First-principles data

RPBE run on N migration along a Σ3 [1-10](111) symmetric tilt boundary of bcc-Mo (remark: the same calculation in r2SCAN missed its lab check) finished: segregation energy from its most stable site in bulk Mo (negative if bound) = -2.25 eV